{"compound": "a-InGaZnO4 obtained at a quenching rate of 270 K ps⁻¹", "system": "11 non-hydroxyl O atoms (those within 4 Å of the defect) at interstitial H (charge +1; as a hydroxyl; nearest metals Zn at 2.6 Å, In at 2.6 Å, In at 2.7 Å, Zn at 2.9 Å and Ga at 3.2 Å)", "method": "DFT (r2SCAN)", "remark": "not checked against measurements; a learned potential made the glass; includes a lasting rearrangement of the glass; without the cell's charged background, about 0.2 eV higher per unit of positive charge", "mean initial-state O 1s binding-energy shift (relative to the same atoms without the defect) [eV]": 0.08}
{"compound": "amorphous oxide with a metal composition of In:Ga:Zn = 1:4:1", "system": "11 O atoms (those within 4 Å of the defect) at an O vacancy (charge +2; the missing O was bonded to 2 Ga and 1 Zn; nearest metals Ga at 2.2 Å, Zn at 2.5 Å, Ga at 2.9 Å, Ga at 3.0 Å and Ga at 3.2 Å)", "method": "DFT (r2SCAN)", "remark": "not checked against measurements; a learned potential made the glass; includes a lasting rearrangement of the glass; without the cell's charged background, about 0.2 eV higher per unit of positive charge", "mean initial-state O 1s binding-energy shift (relative to the same atoms without the defect) [eV]": -0.12}